crystal; system; method; result
gaseous Ni(C2H4)(CO)⁻; doublet, anion of: carbonyl(ethylene)nickel; ωB97X-D3(BJ); "shortest Ni-C distance (center to ligand) 1.730 Å; longest Ni-C distance (center to ligand) 1.993 Å; C-Ni-C2H4 angle 172 degrees"
gaseous Ni(MeCp)H⁺; doublet, cation of: hydrido(methylcyclopentadienyl)nickel; ωB97X-D3(BJ); "shortest Ni-C distance (center to ligand) 2.023 Å; longest Ni-C distance (center to ligand) 2.173 Å; Ni-H distance (center to ligand) 1.462 Å; H-Ni-MeCp angle 118 degrees"
gaseous Ni(C2H4)(CO)2⁻; doublet, anion of: dicarbonyl(ethylene)nickel; ωB97X-D3(BJ); "shortest Ni-C distance (center to ligand) 1.767 Å; longest Ni-C distance (center to ligand) 1.998 Å; C-Ni-C angle 116 degrees; C-Ni-C2H4 angle 122 degrees"
gaseous Ni(CO)3(SMe2)⁺; doublet, cation of: tricarbonyl(dimethyl sulfide)nickel; ωB97X-D3(BJ); "shortest Ni-C distance (center to ligand) 1.947 Å; longest Ni-C distance (center to ligand) 1.974 Å; Ni-S distance 2.285 Å; smallest C-Ni-C angle 101 degrees; largest C-Ni-C angle 121 degrees; smallest C-Ni-S angle 103 degrees"